{"formula": "Ru2Ni4Al3Ge3", "sg": "No. 139", "xc": "SOGGA", "remark": "doubtful: the cell and its end members may not have kept one structure", "energy of mixing ΔE_mix (reference states: RuNi2Al3 and RuNi2Ge3, both in space group P4/mmm) [meV atom⁻¹]": -26.95}